## Cm(CN2)Cl (No. 11)
r²SCAN results
mean electron effective mass: 15.00 electron masses

## BaGeSe2 (Pmc21)
r2SCAN+rVV10 results
mean electron effective mass: 0.45 electron masses

## YTiO3 (No. 9)
r2SCAN+U results
mean electron effective mass: 2.80 electron masses

## half-Heusler ThNiSn
r²SCAN results
mean electron effective mass: 0.40 electron masses

## NaBaTbCl6 (No. 163)
r2SCAN+rVV10 results
mean electron effective mass: 3.10 electron masses

## C30H38N6O2 (P-1)
r2SCAN+rVV10 results
mean electron effective mass: 2.20 electron masses

## Mn(AsF6)2 (No. 2)
r2SCAN+U+rVV10 results
mean electron effective mass: 0.87 electron masses

## P2S3 (No. 31)
r2SCAN+rVV10 results
mean electron effective mass: 1.40 electron masses

## RbNa6SbO6 (No. 166)
r²SCAN results
mean electron effective mass: 0.36 electron masses

## RbAgGa2Cl8 (No. 147)
r2SCAN+rVV10 results
mean electron effective mass: 0.48 electron masses

## antifluorite K2Po
r2SCAN+rVV10 results
mean electron effective mass: 0.27 electron masses

## C12H10CoKN10 (No. 15)
r2SCAN+rVV10 results
mean electron effective mass: 24.00 electron masses